Calculated properties

amorphous oxide of In and Ga in the atomic ratio 1:2, O atom (bonded to 2 In and 1 Ga; to 3 In and 1 Ga without the defect; 3.96 Å from the defect) at an O vacancy holding one H (charge -1; as H on metal; the missing O was bonded to 3 In and 1 Ga; nearest metals Ga at 1.8 Å, In at 2.2 Å, In at 2.4 Å, In at 2.7 Å and Ga at 2.8 Å) | r2SCAN (remark: not checked against measurements; a learned potential made the glass; metals trap two of the electrons, and in HSE06 such forms are almost never as stable as charge +1; includes a lasting rearrangement of the glass; without the cell's charged background, about 0.2 eV higher per unit of positive charge; with the core hole its sign may differ) | initial-state O 1s binding-energy shift (relative to its element's mean in the defect-free film): -0.55 eV | initial-state O 1s binding-energy shift (relative to the same atom without the defect): -0.23 eV